Calculated properties

| formula | space group | functional | result |
|---|---|---|---|
| Cs3RbNp2Te6 | C2/m | r2SCAN+rVV10 | electrons per atom (filled shells, Cs 5p) 6.0; band centre from the valence band top (filled shells, Cs 5p) -8.64 eV; electrons per atom (filled shells, Rb 4p) 6.0; band centre from the valence band top (filled shells, Rb 4p) -10.55 eV; electrons per atom (filled shells, Np 6d) 2.3; electrons per atom (filled shells, Np 5f) 4.0 |
| ZnAgSr<sub>2</sub>F<sub>8</sub> | P-1, No. 2 | r²SCAN | electron mass (along [1−10]) 7.9 m_e |